Computed values

Task: estimate the r2SCAN meta-GGA result for Sb substituting for Bi in KLi6BiO6 (space group R-3m) (1 in 4).
Answer: substitution energy -2.66 eV

Q: What does HSE06 hybrid DFT give for substitutional Bi on the Pb site (Bi_Pb) (next to 6 S) in MgPb₃S₂Se₂ (space group R3m) (1 in 12) (remark: doubtful: it includes the strain energy of another functional's geometry)?
A: The substitution energy is 1.36 eV.

Task: estimate the N12 result for substitutional Hg on the In site (Hg_In) in V₄InC₂Sb (space group P6̄m2) (1 in 4) (remark: doubtful: it includes the strain energy of another functional's geometry).
Answer: substitution energy 0.29 eV

Task: estimate the HSE06 hybrid DFT result for substitutional Hf on the Y site (Hf_Y) (8-fold site) in Y₃SbO₇ (space group Cmcm) (1 in 12) (remark: doubtful: two programs disagree under PBEsol).
Answer: substitution energy 2.52 eV

Task: estimate the MACE-MPA-0 (machine-learned potential) result for Cu substituting for Co (next to 4 B, 2 Co and 9 Fe) in Fe3Co4NiB4 (space group Amm2) (1 in 12).
Answer: substitution energy 0.82 eV

Task: estimate the r2SCAN meta-GGA result for Pd substituting for Cu in NbIrCu4 (space group F-43m) (1 in 16).
Answer: substitution energy 0.30 eV

Task: estimate the DFT (PBEsol) result for substitutional Se on the I site (Se_I) (site 2 of 2) in Na₅BrI₄ (space group I4/mmm) (1 in 12).
Answer: substitution energy 2.54 eV

Task: estimate the r2SCAN+D3(BJ)-ATM result for substitutional Hg on the In site (Hg_In) in Zn₂InPN₄ (space group Pmn2₁) (1 in 4) (remark: doubtful: it includes the strain energy of another functional's geometry).
Answer: substitution energy 3.50 eV